Simulation summary

When the silver interstitial (Ag(i)) in GaN (charge-state-specific ground-state geometry) is calculated with r²SCAN (remark: not checked against measurements), the relaxation volume for q = +2, E_F at the VBM is 20.9 Å^3, the relaxation volume (charge state +2, electron reservoir at the CBM) is 32.3 Å^3, the strain derivative of the defect formation energy, dE_f/dε, for biaxial tension in the (001) plane, q = +2, E_F at the VBM is -401 meV/%, the dE_f/dε for uniaxial stress ∥ [100] (ε > 0 in tension, q = +2, E_F = E_VBM, min. over orientations) is -138 meV/% and the max. dE_f/dε over orientations (uniaxial stress ∥ [100], tensile ε > 0, q = +2, E_F = E_VBM) is -129 meV/%. We ran r²SCAN on W on Hf's site in monoclinic HfO2 in P21/c (in its lowest form at each charge) (remark: not checked against measurements) and found that its relaxation volume of the defect with charge 0 is -2.4 Å^3. We ran DD-r2SCAN on the boron-boron pair (B(C)–B(C)) in 4H-SiC in P63mc, hexagonal (charge-state-specific ground-state geometry) (remark: not checked against measurements) and found that its relaxation volume for q = +1, E_F at the VBM is 8.7 Å^3, its relaxation volume (charge state +1, electron reservoir at the CBM) is 9.2 Å^3, its strain derivative of the defect formation energy, dE_f/dε, for biaxial tension in the (001) plane, q = +1, E_F at the VBM is -115 meV/%, its dE_f/dε for uniaxial stress ∥ [100] (ε > 0 in tension, q = +1, E_F = E_VBM, min. over orientations) is -101 meV/% and its max. dE_f/dε over orientations (uniaxial stress ∥ [100], tensile ε > 0, q = +1, E_F = E_VBM) is 64 meV/%. We ran r²SCAN on beryllium at the zirconium position (Be(Zr)) in monoclinic ZrO2 (charge-state-specific ground-state geometry) (remark: not checked against measurements) and found that its relaxation volume for q = -2, E_F at the VBM is 5.6 Å^3, its relaxation volume (charge state -2, electron reservoir at the CBM) is 5.3 Å^3, its strain derivative of the defect formation energy, dE_f/dε, for biaxial tension in the (001) plane, q = -2, E_F at the VBM is -57 meV/% and its rate of change of formation energy with axial tensile strain, stress applied along [100] only, charge -2, electron chemical potential at the valence band maximum is -115 meV/%. When the N–vacancy complex in Rh in Fm-3m, cubic (N at a site neighboring 5 Rh) is calculated with r²SCAN (remark: rough, from a coarse k-mesh), the Ω_rel is 2.8 Å^3. We ran DD-r2SCAN on the aluminum-vacancy pair (Al(Si)–V(N)) in beta-Si3N4 in P63/m, hexagonal (charge-state-specific ground-state geometry) (remark: not checked against measurements) and found that its relaxation volume of the defect with charge 0 is -0.2 Å^3, its rate of change of formation energy with (001) in-plane biaxial tensile strain at charge 0 is 57 meV/%, its strain sensitivity of the defect formation energy under [100] uniaxial tensile stress, signed minimum over orientations (q = 0) is -12 meV/% and its rate of change of the formation energy with uniaxial-stress tensile strain along [100], q = 0, highest value over orientations is 37 meV/%. When antisite silicon on the hafnium sublattice (Si(Hf)) in HfSi2 in Cmcm, orthorhombic is calculated with r²SCAN, the Ω_rel (supercell size: 216 sites) is 2.6 Å^3, the minimum interatomic distance between the defect atom and Si is 2.46 Å, the Si defect-atom offset from the site center, Δr is 0.55 Å and the Bader charge on the Si point-defect atom is 0.04 e. We ran HSE on the oxygen-vacancy pair (O(N)–V(B)) in c-BN (charge-state-specific ground-state geometry) (remark: not checked against measurements) and found that its relaxation volume for q = -2, E_F at the VBM is 2.0 Å^3, its relaxation volume (charge state -2, electron reservoir at the CBM) is 1.0 Å^3, its strain derivative of the defect formation energy, dE_f/dε, for biaxial tension in the (001) plane, q = -2, E_F at the VBM is -80 meV/%, its dE_f/dε for uniaxial stress ∥ [110] (ε > 0 in tension, q = -2, E_F = E_VBM, min. over orientations) is -46 meV/% and its max. dE_f/dε over orientations (uniaxial stress ∥ [110], tensile ε > 0, q = -2, E_F = E_VBM) is -35 meV/%. We ran r2SCAN (VASP) on Hf on Ge's site at the intrinsic stacking fault on (111) in Ge in Fd-3m (charge 0) and found that its V_rel (far from the fault) is 14.1 Å^3. We ran r²SCAN on B on Si's site in C54 TiSi2 in Fddd (remark: not checked against measurements) and found that its Ω_rel is -5.7 Å^3, its biaxial strain coefficient of the formation energy, (001) plane, tensile strain positive is 71 meV/% and its slope of defect formation energy vs. axial tensile strain, uniaxial stress in the [100] direction is 27 meV/%. We ran RPBE on interstitial C in θ-TaN in P-6m2 (in the lowest form on its migration path) (remark: a rival form or path lies close; a doubtful electronic state; not checked against measurements) and found that its Ω_rel is 13.2 Å^3. We ran HSE on Mg on Al's site next to a vacancy of O in alpha-Al2O3 in R-3c (in its lowest form at each charge) (remark: not checked against measurements) and found that its relaxation volume for q = -1, E_F at the VBM is 3.1 Å^3, its relaxation volume (charge state -1, electron reservoir at the CBM) is -5.2 Å^3, its strain derivative of the defect formation energy, dE_f/dε, for biaxial tension in the (001) plane, q = -1, E_F at the VBM is -167 meV/%, its dE_f/dε for uniaxial stress ∥ [100] (ε > 0 in tension, q = -1, E_F = E_VBM, min. over orientations) is -68 meV/% and its max. dE_f/dε over orientations (uniaxial stress ∥ [100], tensile ε > 0, q = -1, E_F = E_VBM) is -51 meV/%.